Relaxed structures from a DFT study of one Ar atom in amorphous Zr2Al2O7

They can include metastable forms, forms that only their symmetry keeps from distorting, and reference structures, such as a clean host or a free molecule. Many lattices were held, and may come from another functional. Learned potentials proposed many of the starting structures, and made any amorphous part.

A cell of the film with one added Ar (20 Al, 1 Ar, 70 O and 20 Zr atoms), relaxed in r2SCAN+rVV10:
111
Lattice="10.7148 -0.112 -0.1172 -0.1106 10.9551 0.1812 -0.1167 0.1838 10.5795" pbc="T T T"
O 4.927 0.792 0.138
O 9.521 2.423 0.115
O 8.844 7.275 0.194
O 7.815 10.633 0.212
Zr 9.892 0.302 0.424
O 6.951 5.355 0.57
O 1.381 7.553 0.563
Zr 3.072 0.308 1.037
O 9.6 5.086 0.971
O 3.646 9.005 0.992
Al 5.292 5.088 1.216
O 2.913 5.22 1.181
O 0.911 3.274 1.353
Al 8.219 6.189 1.533
O 7.623 3.01 1.627
O 4.818 6.707 1.594
O 0.912 10.907 1.624
Zr 5.55 8.542 1.842
O 9.509 9.334 1.903
O 3.326 2.214 2.079
Zr 2.81 7.157 2.115
Zr 9.695 3.325 2.176
O 9.63 1.137 2.289
O 7.409 7.518 2.5
Zr 2.371 3.977 2.713
O 5.267 4.255 2.734
Al 0.407 9.638 2.734
O 6.445 9.897 3
O 8.258 5.053 3.095
O 1.77 8.682 3.234
O 3.348 10.904 3.218
Zr 6.771 3.298 3.467
O 5.693 1.559 3.585
O 4.263 8.114 3.58
Zr 8.358 9.026 3.59
Al 3.902 1.66 3.739
O 0.426 4.009 3.672
O 2.454 5.929 3.705
Ar 1.332 1.362 3.804
Al 9.384 0.915 4.024
O 8.925 2.672 4.109
Al 3.116 9.455 4.246
O 10.341 10.028 4.171
O 3.196 3.248 4.407
Al 6.116 10.963 4.431
Al 8.223 5.967 4.566
O 9.272 7.387 4.609
O 7.935 10.876 4.609
O 6.533 6.062 5.097
O 4.686 9.959 5.099
O 7.227 8.655 5.386
O 3.673 1.284 5.541
Zr 10.531 3.465 5.46
Al 2.404 6.059 5.511
Zr 5.371 7.832 5.458
O 10.281 1.011 5.57
O 6.797 3.389 5.604
O 9.28 5.189 5.831
O 2.028 9.784 5.817
Al 0.317 10.422 5.943
O 6.353 0.616 6.026
O 1.433 4.636 6.007
O 3.436 7.54 6.045
O 3.866 5.032 6.142
O 1.081 7.206 6.181
Al 10.072 7.255 6.242
Zr 2.948 3.119 6.53
Zr 5.758 4.869 6.671
O 9.851 9.088 6.706
Al 2.215 8.374 7.043
Zr 7.521 9.909 6.993
Zr 4.325 10.913 7.044
O 0.993 2.539 7.125
O 5.555 9.155 7.11
O 9.187 2.988 7.157
Zr 7.109 2.138 7.283
Al 10.201 1.401 7.4
O 5.087 2.999 7.488
O 5.662 6.705 7.496
O 8.582 0.606 7.594
Al 8.97 4.892 7.603
O 0.637 10.928 7.731
O 9.592 6.629 7.871
O 3.261 1.314 7.996
O 7.297 4.498 8.114
O 3.433 9.217 8.247
O 5.963 0.299 8.348
O 7.551 8.713 8.532
Al -0.137 9.523 8.47
O 2.91 4.016 8.606
O 1.109 8.287 8.609
Al 1.77 0.852 8.845
Zr 5.255 8.104 8.812
O 9.617 4.566 9.213
O 0.068 1.466 9.3
Zr 4.285 2.657 9.42
O 6.73 2.379 9.508
O 3.529 7.104 9.575
O 1.216 5.386 9.763
O 9.729 9.689 9.798
Al 3.024 5.396 9.871
Zr 10.427 6.609 9.893
Al 6.394 0.673 10.009
Zr 0.591 3.434 9.996
Al 2.42 8.694 9.963
O 2.013 10.447 10.049
O 2.343 2.053 10.189
Zr 7.836 3.968 10.25
Al 8.055 9.032 10.219
O 4.622 4.459 10.321
O 6.196 8.738 10.554

A cell of the film with one added Ar (20 Al, 1 Ar, 70 O and 20 Zr atoms), relaxed in r2SCAN+rVV10:
111
Lattice="10.7148 -0.112 -0.1172 -0.1106 10.9551 0.1812 -0.1167 0.1838 10.5795" pbc="T T T"
O 9.411 2.372 0.022
O 4.966 0.836 0.118
Zr 0.099 6.341 0.243
O 7.813 10.538 0.214
Zr 9.887 0.248 0.372
O 8.964 7.223 0.383
O 1.548 7.774 0.37
O 6.861 5.365 0.56
Zr 3.07 0.421 0.996
O 9.357 4.861 0.974
O 3.697 9.116 0.99
Al 5.303 5.05 1.335
O 0.736 3.043 1.419
O 4.396 6.534 1.519
O 0.943 10.953 1.55
O 7.497 2.95 1.608
Al 8.12 6.1 1.595
Zr 5.429 8.396 1.815
O 0.856 6.033 2.006
O 9.586 9.337 1.968
O 3.256 2.34 2.072
Zr 9.529 3.155 2.188
Zr 2.533 7.246 2.197
O 9.661 1.064 2.258
O 7.268 7.423 2.515
Zr 2.06 3.954 2.723
Al 0.455 9.826 2.781
O 5.232 4.277 2.873
O 6.354 9.817 2.917
O 3.227 0.048 3.068
O 8.15 4.992 3.111
O 1.746 8.766 3.282
O 5.573 1.518 3.525
Zr 6.716 3.211 3.492
Zr 8.282 8.953 3.479
O 0.21 4.033 3.638
O 4.202 8.104 3.604
Al 3.715 1.662 3.723
O 2.652 5.767 3.669
Al 9.507 0.842 4.011
O 8.85 2.534 4.11
Al 3.154 9.537 4.226
O 10.517 10.251 4.201
Al 6.14 10.962 4.349
O 2.425 2.846 4.38
O 9.277 7.342 4.472
O 7.982 10.827 4.453
Al 8.249 5.888 4.592
O 4.723 9.995 5.05
O 6.562 6.063 5.131
O 7.283 8.636 5.329
Zr 10.559 3.425 5.411
Al 2.47 6.015 5.424
Zr 5.42 7.809 5.426
O 10.555 1.215 5.5
O 3.877 1.426 5.539
O 6.857 3.382 5.607
O 9.246 4.96 5.728
O 3.958 4.822 5.846
O 2.182 9.879 5.823
O 1.135 7.34 5.908
Al 0.493 10.576 5.947
O 6.486 0.588 5.97
O 1.462 4.618 5.968
O 3.512 7.408 6.123
Al 10.124 7.447 6.059
Zr 2.979 3.083 6.499
O 9.925 9.221 6.606
Zr 5.775 4.825 6.665
Al 2.304 8.422 6.93
O 5.649 9.132 7.03
Zr 7.617 9.867 6.95
Zr 4.472 10.951 7.021
O 9.286 2.974 7.232
Zr 7.233 2.132 7.255
O 8.707 0.572 7.492
Al 10.285 1.44 7.46
O 1.14 2.588 7.531
O 5.255 2.926 7.473
O 5.679 6.645 7.496
O 9.399 6.743 7.471
Al 9.054 5.02 7.573
O 0.662 11.016 7.722
O 3.4 1.343 7.972
O 7.408 4.506 8.132
Ar 1.231 5.944 8.166
O 6.091 0.261 8.329
O 3.626 9.294 8.251
O 3.318 4.189 8.377
O 1.307 8.529 8.411
Al -0.096 9.533 8.429
O 7.572 8.714 8.545
Al 1.832 1.005 8.761
Zr 5.365 8.107 8.771
O 9.835 4.718 9.216
O 0.091 1.387 9.403
Zr 4.41 2.672 9.381
O 6.754 2.382 9.503
O 3.635 7.118 9.487
Al 3.246 5.399 9.68
Al 2.555 8.864 9.821
O 9.758 9.646 9.778
Al 6.443 0.669 10.012
Zr 0.554 3.364 10.04
O 2.146 10.609 9.986
O 2.409 2.199 10.1
Zr 7.876 4.017 10.195
Al 8.115 8.917 10.233
O 4.461 4.392 10.559
O 1.739 5.052 10.553
O 6.261 8.532 10.606

A cell of the film with one added Ar (20 Al, 1 Ar, 70 O and 20 Zr atoms), relaxed in r2SCAN+rVV10:
111
Lattice="10.7148 -0.112 -0.1172 -0.1106 10.9551 0.1812 -0.1167 0.1838 10.5795" pbc="T T T"
O 9.499 2.434 0.069
O 4.961 0.8 0.184
O 8.839 7.298 0.204
O 7.84 10.644 0.213
Zr 9.922 0.33 0.406
O 6.931 5.346 0.568
O 1.374 7.583 0.576
O 9.54 5.078 0.883
Zr 3.069 0.263 1.102
O 3.659 9.053 1.09
O 0.904 3.293 1.295
Al 5.298 5.041 1.306
O 3.01 5.155 1.292
Al 8.194 6.185 1.52
O 7.583 2.974 1.583
O 0.943 10.899 1.593
O 4.886 6.676 1.705
Zr 5.583 8.529 1.858
O 9.566 9.378 1.931
Zr 9.65 3.327 2.117
Zr 2.847 7.155 2.093
O 3.296 2.193 2.161
O 9.798 1.198 2.267
O 7.442 7.549 2.486
Zr 2.241 3.882 2.727
O 5.269 4.199 2.831
Al 0.483 9.675 2.758
O 8.231 5.051 3.047
O 6.464 9.919 2.987
O 1.758 8.596 3.275
Zr 6.753 3.138 3.443
O 3.058 10.887 3.368
O 5.566 1.489 3.58
O 0.317 4.121 3.585
O 2.418 5.872 3.625
O 4.311 8.143 3.558
Zr 8.381 9.063 3.556
Al 3.697 1.541 3.82
Al 9.516 0.928 3.975
O 8.91 2.66 4.063
O 10.445 10.146 4.167
O 8.112 -0.004 4.35
Al 3.096 9.358 4.323
Al 6.141 10.952 4.439
O 2.417 2.781 4.484
Al 8.23 5.946 4.524
O 9.216 7.418 4.599
O 6.569 6.11 5.135
O 4.68 9.985 5.105
O 7.198 8.756 5.342
Zr 10.581 3.447 5.369
Al 2.307 6.116 5.353
O 10.509 1.165 5.463
Zr 5.386 7.842 5.456
O 3.893 1.416 5.628
O 6.761 3.342 5.591
O 9.281 5.161 5.763
O 3.351 7.657 5.781
O 3.864 4.862 5.868
O 2.08 9.887 5.883
Al 0.399 10.532 5.925
O 6.409 0.578 6.034
O 1.39 4.701 5.969
O 1.018 7.343 6.013
Al 10.035 7.33 6.204
Zr 2.904 3.061 6.529
Zr 5.724 4.832 6.604
O 9.83 9.162 6.674
Al 2.191 8.415 6.981
Zr 7.554 9.9 6.996
O 9.172 2.979 7.092
O 5.573 9.13 7.123
Zr 4.363 10.897 7.062
Zr 7.127 2.14 7.272
O 0.984 2.655 7.285
Al 10.237 1.457 7.407
O 8.639 0.612 7.519
Al 8.998 4.888 7.529
O 5.425 6.658 7.457
O 5.033 3.072 7.56
O 0.627 10.982 7.723
Ar 2.533 6.164 7.81
O 9.606 6.641 7.817
O 3.254 1.286 8.007
O 7.313 4.532 8.063
O 3.451 9.098 8.239
O 5.975 0.29 8.36
Al -0.151 9.561 8.442
O 7.543 8.667 8.526
O 1.088 8.328 8.577
Zr 5.274 8.077 8.841
Al 1.784 0.822 8.892
O 2.759 3.907 8.876
O 9.688 4.559 9.126
O 0.083 1.443 9.327
O 6.765 2.376 9.47
Zr 4.272 2.621 9.487
O 9.719 9.697 9.776
Zr 0.679 3.459 9.91
Zr 10.403 6.621 9.895
O 3.617 7.148 9.891
Al 6.416 0.689 10.024
O 1.224 5.443 9.968
Al 2.421 8.671 9.979
O 2.062 10.404 10.046
Al 3.056 5.374 10.088
Zr 7.853 3.995 10.194
Al 8.055 9.046 10.209
O 2.362 1.946 10.267
O 4.656 4.423 10.375
O 6.203 8.765 10.552

A cell of the film with one added Ar (20 Al, 1 Ar, 70 O and 20 Zr atoms), relaxed in r2SCAN+rVV10:
111
Lattice="10.8257 0.3642 -0.146 0.3606 10.7993 0.1118 -0.1479 0.1158 10.9302" pbc="T T T"
O 6.767 1.106 0.223
O 6.293 4.788 0.203
Zr 4.9 8.827 0.243
Al 7.556 10.236 0.29
O 3.477 7.062 0.372
Zr 7.316 2.875 0.668
O 10.678 4.133 0.677
O 1.634 1.881 0.861
Al 10.618 2.169 0.881
O 9.099 9.667 1.013
Al 7.409 5.807 1.199
Al 4.224 2.528 1.274
O 3.394 4.136 1.268
O 1.334 5.9 1.518
O 6.498 9.367 1.492
Zr 2.492 10.818 1.488
O 8.956 2.206 1.637
O 0.376 10.657 1.624
Al 2.533 7.215 1.933
O 6.34 6.888 2.032
O 5.739 2.91 2.091
O 8.025 4.477 2.068
O 3.671 9.005 2.089
Zr 1.494 3.909 2.26
O 3.582 1.362 2.397
O 8.876 7.586 2.809
O 1.37 8.296 2.79
Al 7.264 8.502 2.845
Zr 10.234 9.484 2.79
O 0.366 2.216 3.014
O 10.615 5.086 3.229
Zr 9.316 3.452 3.304
O 3.699 6.656 3.26
Al 5.432 6.525 3.49
O 2.184 10.759 3.624
O 8.091 9.91 3.67
Al 5.924 3.167 3.799
Al 2.974 9.151 3.792
O 2.467 4.397 3.932
O 10.301 11.097 3.903
Al 3.397 1.057 4.142
O 5.918 4.958 4.203
O 6.119 8.031 4.245
Zr 9.801 6.559 4.319
O 7.403 2.338 4.368
Al 0.574 0.949 4.471
O 4.738 2.184 4.728
O 8.594 4.905 4.665
O 10.436 8.563 4.736
O 4.306 10.142 4.652
Zr 8.246 0.442 4.936
O 9.926 2.291 5.059
Zr 2.775 5.92 5.084
O 2.106 1.797 5.211
O 2.614 8.108 5.178
Al 5.687 9.361 5.375
O 0.807 6.088 5.652
O 8.361 7.035 5.908
O 6.62 10.8 5.851
Zr 7.184 5.326 6.016
O 1.011 10.505 6.103
O 4.64 6.106 6.298
Zr 0.979 8.467 6.335
Zr 5.624 1.863 6.601
Al 9.872 3.045 6.595
Al 2.178 2.705 6.73
O 2.632 4.561 6.711
O 8.862 9.873 6.658
O 5.924 3.868 6.754
O 0.541 3.493 7.007
O 8.549 4.055 7.021
O 5.705 8.682 7.027
Al 8.989 8.167 7.07
Al 4.34 4.5 7.27
O 3.886 2.719 7.52
O 10.593 7.619 7.464
O 7.382 1.441 7.566
O 2.359 7.263 7.633
Al 0.541 0.288 7.657
O 9.939 1.663 7.664
Zr 0.819 5.467 7.738
O 4.983 0.498 8.037
O 1.967 1.235 7.985
Zr 4.496 7.42 8.025
Zr 7.162 10.173 8.098
O 7.173 5.815 8.248
O 8.049 8.29 8.521
O 0.728 9.514 8.499
Al 8.402 4.624 8.67
O 4.162 5.364 8.783
O 9.983 5.362 8.905
Al 8.665 1.662 8.954
Zr 3.645 1.288 9.248
O 3.676 8.822 9.223
Al 7.277 7.086 9.485
O 8.616 10.755 9.545
O 8.026 3.232 9.646
Ar 1.609 3.37 9.614
Zr 1.763 8.061 9.602
O 1.404 6 9.665
O 5.557 7.215 9.942
O 6.351 9.638 9.954
O 10.03 1.573 10.196
O 4.331 2.796 10.428
O 10.734 8.208 10.517
Zr 10.432 10.295 10.605
Zr 4.268 5.323 10.753
Zr 10.538 6.16 10.796
O 8.307 6.527 10.833
O 1.717 9.659 10.891
O 4.002 10.897 10.977

A cell of the film with one added Ar (20 Al, 1 Ar, 70 O and 20 Zr atoms), relaxed in r2SCAN+rVV10:
111
Lattice="10.8257 0.3642 -0.146 0.3606 10.7993 0.1118 -0.1479 0.1158 10.9302" pbc="T T T"
O 4.212 10.698 0.064
O 1.839 1.608 0.187
O 6.282 4.734 0.226
O 6.77 1.079 0.269
Zr 4.925 8.763 0.27
Al 7.574 10.211 0.319
O 3.492 6.999 0.405
Al 10.784 2.205 0.631
Zr 7.338 2.849 0.656
O 0.119 3.706 0.65
O 9.149 9.683 1.034
Al 7.391 5.761 1.2
Al 4.227 2.622 1.349
O 9.105 2.279 1.445
O 3.401 4.208 1.362
O 1.301 5.972 1.529
O 6.527 9.341 1.532
O 0.44 10.719 1.536
Zr 2.527 10.796 1.454
Al 2.529 7.263 1.923
O 6.338 6.849 2.046
O 5.768 2.856 2.137
O 8.041 4.441 2.059
O 3.649 8.976 2.066
Zr 1.527 4.037 2.347
O 3.423 1.495 2.397
O 0.54 2.213 2.797
O 8.897 7.626 2.822
O 1.337 8.337 2.772
Zr 10.268 9.536 2.799
Al 7.265 8.457 2.871
Zr 9.376 3.39 3.212
O 10.595 5.083 3.165
O 3.682 6.71 3.303
Al 5.416 6.473 3.499
O 9.875 0.431 3.733
O 2.202 10.743 3.662
Al 5.988 3.102 3.848
Al 3.015 9.147 3.776
O 8 9.887 3.771
O 2.473 4.456 4.018
Al 3.423 1.066 4.141
O 5.922 4.909 4.203
O 7.528 2.303 4.313
Zr 9.788 6.564 4.318
O 6.155 7.942 4.278
Al 0.609 0.977 4.465
O 4.43 10.113 4.482
O 8.59 4.907 4.618
O 10.407 8.636 4.744
O 4.786 2.129 4.761
Zr 8.218 0.381 4.992
O 10.167 2.526 4.96
Zr 2.752 6.008 5.145
O 2.539 8.158 5.156
O 2.144 1.786 5.266
Al 5.762 9.336 5.346
O 0.749 6.107 5.641
O 8.405 7.004 5.939
Zr 7.174 5.315 5.988
O 6.549 10.815 5.962
O 0.826 10.593 6.123
O 4.621 6.101 6.282
Zr 0.929 8.544 6.352
Al 9.859 3.111 6.532
O 5.877 3.845 6.742
O 2.584 4.589 6.724
O 8.803 9.856 6.707
Zr 5.513 1.836 6.763
Al 2.114 2.737 6.795
O 8.503 4.057 6.989
O 5.773 8.623 7.017
Ar 3.389 10.117 7.008
O 0.5 3.531 7.146
Al 8.966 8.156 7.124
Al 4.297 4.492 7.257
O 9.759 1.669 7.505
O 10.609 7.685 7.494
O 7.283 1.433 7.632
O 3.787 2.746 7.613
O 2.36 7.26 7.602
Al 0.414 0.374 7.714
Zr 0.793 5.484 7.74
Zr 4.543 7.371 8.042
O 1.758 1.43 8.114
O 7.143 5.81 8.242
Zr 7.077 10.165 8.171
O 4.929 0.596 8.316
O 0.752 9.571 8.537
Al 8.377 4.616 8.646
O 8.043 8.278 8.572
O 4.179 5.366 8.764
Al 8.615 1.64 8.914
O 9.937 5.405 8.868
O 3.698 8.684 9.297
Zr 3.374 1.432 9.48
Al 7.294 7.054 9.513
O 8.039 3.222 9.635
Zr 1.765 7.99 9.59
O 8.588 10.738 9.57
O 1.465 5.851 9.656
O 10.084 1.513 10.014
O 5.58 7.144 9.984
O 6.375 9.547 10.013
O 10.71 8.148 10.402
O 4.267 2.922 10.492
Zr 10.464 10.263 10.569
Zr 4.26 5.299 10.74
Zr 10.567 6.107 10.761
O 8.319 6.462 10.852
O 1.733 9.498 10.948

A cell of the film with one added Ar (20 Al, 1 Ar, 70 O and 20 Zr atoms), relaxed in r2SCAN+rVV10:
111
Lattice="10.8257 0.3642 -0.146 0.3606 10.7993 0.1118 -0.1479 0.1158 10.9302" pbc="T T T"
O 4.261 10.768 0.125
O 1.83 1.611 0.157
O 6.32 4.776 0.182
Zr 4.919 8.824 0.234
Al 7.658 10.163 0.203
O 6.851 1.038 0.281
O 3.489 7.073 0.396
Al 10.762 2.203 0.631
Zr 7.328 2.842 0.651
O 0.119 3.702 0.671
O 9.213 9.665 1.005
Al 7.427 5.761 1.212
Al 4.168 2.714 1.325
O 3.367 4.299 1.287
O 6.684 9.108 1.342
O 9.092 2.264 1.451
O 0.456 10.732 1.537
Zr 2.534 10.838 1.472
O 1.297 5.982 1.571
Al 2.549 7.253 1.954
O 5.715 2.984 2.107
O 8.056 4.42 2.051
O 6.385 6.779 2.135
O 3.729 9.066 2.135
O 3.247 1.741 2.446
Zr 1.54 3.993 2.361
Ar 5.64 0.332 2.729
O 0.495 2.21 2.826
O 8.942 7.535 2.787
O 1.413 8.372 2.808
Al 7.317 8.379 2.839
Zr 10.278 9.517 2.794
Zr 9.371 3.374 3.221
O 10.617 5.053 3.189
O 3.689 6.694 3.305
Al 5.416 6.51 3.559
O 2.184 10.808 3.628
O 8.174 9.793 3.693
O 9.918 0.388 3.762
Al 5.964 3.156 3.835
Al 2.948 9.194 3.824
O 2.506 4.439 4.008
Al 3.33 1.163 4.185
O 6.09 8.075 4.236
O 7.49 2.293 4.269
O 5.938 4.94 4.255
Zr 9.802 6.529 4.327
Al 0.596 0.974 4.479
O 8.617 4.863 4.651
O 10.45 8.581 4.729
O 4.213 10.206 4.748
O 4.736 2.209 4.767
Zr 8.218 0.353 4.945
O 10.114 2.461 4.989
Zr 2.752 5.987 5.146
O 2.574 8.146 5.21
O 2.076 1.847 5.288
Al 5.626 9.392 5.374
O 0.762 6.074 5.662
O 8.352 7.003 5.905
O 6.574 10.824 5.86
Zr 7.204 5.265 6.021
O 0.983 10.528 6.126
O 4.605 6.119 6.285
Zr 0.94 8.494 6.372
Al 9.878 3.052 6.569
Zr 5.476 1.831 6.724
O 2.58 4.587 6.738
O 8.811 9.848 6.665
Al 2.119 2.735 6.832
O 5.867 3.841 6.767
O 8.523 3.998 7.025
O 5.677 8.695 7.01
Al 8.935 8.145 7.096
O 0.503 3.493 7.202
Al 4.297 4.51 7.276
O 9.78 1.579 7.505
O 10.56 7.638 7.483
O 2.334 7.258 7.639
Al 0.47 0.311 7.691
O 7.227 1.41 7.67
O 3.789 2.774 7.65
Zr 0.786 5.47 7.771
Zr 4.498 7.426 8.023
O 4.784 0.515 8.123
O 1.812 1.352 8.082
Zr 7.029 10.16 8.114
O 7.174 5.764 8.253
O 7.965 8.263 8.523
O 0.758 9.532 8.554
Al 8.405 4.579 8.675
O 4.174 5.41 8.765
Al 8.608 1.593 8.91
O 9.953 5.377 8.905
O 3.683 8.788 9.234
Zr 3.39 1.41 9.449
Al 7.29 7.016 9.502
O 8.609 10.674 9.544
O 8.039 3.184 9.645
Zr 1.795 7.984 9.633
O 1.474 5.848 9.681
O 6.301 9.676 9.924
O 10.067 1.51 10.018
O 5.575 7.203 9.954
O 10.747 8.151 10.416
O 4.284 2.918 10.479
Zr 10.514 10.272 10.562
Zr 4.295 5.352 10.728
Zr 10.585 6.112 10.796
O 8.334 6.482 10.851
O 1.78 9.518 10.972

A cell of the film with one added Ar (20 Al, 1 Ar, 70 O and 20 Zr atoms), relaxed in r2SCAN+rVV10:
111
Lattice="10.8257 0.3642 -0.146 0.3606 10.7993 0.1118 -0.1479 0.1158 10.9302" pbc="T T T"
O 1.839 1.542 0.16
O 6.744 1.082 0.337
O 6.263 4.73 0.279
Zr 4.911 8.703 0.3
O 1.806 8.939 0.279
Al 7.53 10.213 0.363
Al 10.819 2.221 0.627
O 0.132 3.72 0.621
O 3.635 6.896 0.607
Zr 7.34 2.85 0.692
O 9.12 9.699 1.058
Al 7.371 5.752 1.25
Al 4.242 2.584 1.393
O 3.361 4.136 1.381
O 1.229 6.072 1.409
O 9.133 2.283 1.451
Al 2.237 7.598 1.546
O 0.471 10.698 1.522
Zr 2.549 10.784 1.511
O 6.499 9.332 1.578
O 3.616 8.998 2.037
O 8.041 4.425 2.085
O 6.378 6.861 2.131
O 5.773 2.866 2.182
Zr 1.501 4.168 2.342
O 3.499 1.378 2.395
O 0.608 2.255 2.763
O 8.931 7.656 2.833
Zr 10.243 9.563 2.825
O 1.267 8.316 2.861
Al 7.302 8.47 2.899
Zr 9.405 3.395 3.214
O 10.572 5.122 3.156
Al 5.48 6.524 3.608
O 3.837 7.073 3.664
O 2.261 10.681 3.707
O 9.916 0.464 3.759
Al 3.123 8.961 3.786
O 8.046 9.936 3.752
Al 6.006 3.096 3.892
O 2.489 4.698 3.959
Al 3.459 0.965 4.154
O 5.921 4.909 4.241
O 7.556 2.295 4.352
Zr 9.777 6.581 4.351
O 6.357 7.919 4.399
Al 0.66 0.98 4.474
O 4.481 10.011 4.516
O 8.577 4.929 4.627
O 4.811 2.071 4.768
O 10.329 8.683 4.786
O 10.227 2.573 4.945
Zr 8.243 0.375 5.025
Zr 2.775 6.143 5.222
O 2.417 8.252 5.239
O 2.188 1.782 5.257
Al 5.808 9.29 5.42
O 0.696 6.131 5.675
Zr 7.162 5.337 6.017
O 6.586 10.784 5.996
O 8.513 6.953 6.068
O 0.801 10.669 6.198
O 4.668 6.103 6.35
Zr 0.845 8.636 6.333
Al 9.845 3.136 6.508
O 5.877 3.832 6.744
O 2.595 4.585 6.704
Zr 5.514 1.824 6.779
Al 2.136 2.742 6.783
O 8.841 9.847 6.765
O 8.472 4.045 6.984
O 0.503 3.522 7.128
O 5.759 8.619 7.098
Ar 3.365 10.106 7.072
Al 9.011 8.153 7.228
Al 4.303 4.488 7.282
O 9.72 1.721 7.517
O 2.373 7.212 7.538
O 3.798 2.743 7.625
O 10.695 7.781 7.611
O 7.268 1.423 7.669
Zr 0.788 5.461 7.693
Al 0.385 0.468 7.787
O 1.758 1.482 8.131
Zr 4.519 7.343 8.106
Zr 7.062 10.157 8.212
O 4.92 0.584 8.329
O 7.113 5.788 8.268
Al 8.352 4.595 8.64
O 8.031 8.272 8.631
O 0.726 9.717 8.702
O 4.154 5.338 8.807
O 9.902 5.413 8.814
Al 8.596 1.645 8.937
Zr 1.586 7.957 9.428
O 3.565 8.564 9.374
Zr 3.362 1.424 9.501
Al 7.279 7.025 9.535
O 1.423 5.867 9.618
O 8.56 10.75 9.617
O 8.025 3.222 9.662
O 10.081 1.504 10.018
O 5.577 7.144 10.001
O 6.336 9.559 10.05
O 10.535 8.134 10.28
O 4.284 2.868 10.539
Zr 10.418 10.25 10.593
Zr 10.492 6.111 10.716
Zr 4.235 5.269 10.797
O 8.287 6.427 10.878
O 3.956 10.716 10.94

A cell of the film with one added Ar (20 Al, 1 Ar, 70 O and 20 Zr atoms), relaxed in r2SCAN+rVV10:
111
Lattice="10.8257 0.3642 -0.146 0.3606 10.7993 0.1118 -0.1479 0.1158 10.9302" pbc="T T T"
O 6.84 1.11 0.124
O 6.341 4.761 0.273
O 1.575 8.486 0.297
Al 7.524 10.219 0.263
O 3.984 0.809 0.37
Zr 4.995 8.547 0.397
O 10.595 4.065 0.645
O 1.567 1.996 0.655
Al 10.599 2.188 0.702
Zr 7.344 2.863 0.673
O 3.741 6.831 0.741
O 9.099 9.639 1.047
Al 4.245 2.419 1.186
O 3.39 4.042 1.176
Al 7.425 5.777 1.251
O 1.218 5.87 1.336
Al 2.199 7.368 1.544
O 6.535 9.374 1.538
O 0.553 10.512 1.546
Zr 2.213 0.348 1.64
O 9.017 2.153 1.605
O 3.613 9.254 1.878
O 6.388 6.942 2.04
O 5.747 2.765 2.072
O 8.034 4.426 2.105
Zr 1.572 3.885 2.2
O 3.295 1.806 2.635
O 8.955 7.596 2.797
Zr 10.327 9.485 2.817
O 1.414 8.152 2.944
Al 7.376 8.525 2.867
O 0.493 2.158 3
O 10.676 5.038 3.207
Zr 9.402 3.417 3.261
Al 5.508 6.598 3.545
O 3.87 7.167 3.537
Al 3.103 8.966 3.696
O 8.154 9.952 3.667
O 2.259 10.689 3.739
Al 5.952 3.135 3.771
O 2.556 4.721 3.76
O 10.37 11.112 3.889
O 5.937 4.958 4.137
Al 3.437 1.052 4.25
Zr 9.854 6.532 4.296
O 6.358 8.011 4.331
O 7.442 2.306 4.353
Al 0.632 0.957 4.505
O 4.454 10.115 4.486
O 8.625 4.904 4.613
O 4.803 2.153 4.763
O 10.403 8.606 4.755
Zr 8.292 0.432 4.949
O 9.966 2.305 5.03
Zr 2.806 6.119 5.067
O 2.15 1.814 5.263
O 2.594 8.301 5.295
Al 5.749 9.357 5.368
O 0.79 6.127 5.609
O 6.643 10.807 5.905
Zr 7.206 5.335 5.963
O 8.518 6.953 5.991
O 0.991 10.622 6.167
O 4.681 6.159 6.265
Zr 0.94 8.583 6.305
Zr 5.641 1.886 6.642
Al 9.846 3.035 6.568
O 2.632 4.592 6.622
Al 2.191 2.766 6.738
O 5.916 3.892 6.681
O 8.857 9.855 6.694
O 8.475 3.977 6.94
O 0.522 3.485 6.973
O 5.608 8.745 7.045
Al 9.022 8.159 7.147
Al 4.349 4.575 7.204
O 3.905 2.809 7.528
O 2.37 7.214 7.525
O 10.681 7.676 7.521
Zr 0.799 5.404 7.609
Al 0.52 0.414 7.709
O 7.321 1.397 7.67
O 9.859 1.688 7.666
O 1.898 1.489 8.047
O 4.895 0.557 8.087
Zr 4.44 7.431 8.067
Zr 7.056 10.134 8.117
O 7.162 5.727 8.227
O 7.92 8.238 8.489
O 0.694 9.596 8.52
Al 8.372 4.518 8.595
O 4.168 5.431 8.721
O 9.949 5.272 8.765
Al 8.613 1.554 8.991
Zr 3.7 1.579 9.298
Zr 1.463 7.826 9.367
Al 7.295 6.964 9.469
O 3.516 8.532 9.469
O 1.412 5.771 9.558
O 8.552 10.61 9.567
O 8.085 3.181 9.656
O 5.611 7.144 9.972
O 6.179 9.651 9.997
O 10.333 8.007 10.077
O 10 1.369 10.161
Ar 2.29 10.695 10.156
O 4.493 3.111 10.264
Zr 10.376 10.082 10.621
Zr 4.318 5.24 10.724
Zr 10.448 6.011 10.677
O 8.294 6.428 10.839
